First-principles data

| formula | space group | theory | remark | ΔE_mix vs. F4̄3m YAuAgAl and F4̄3m YAuAgGa [meV per atom] |
|---|---|---|---|---|
| Ga₂AlAg₃Au₃Y₃ | Imm2, #44 | HSE06 | doubtful: the cell and its end members may not have kept one structure | -4.422 |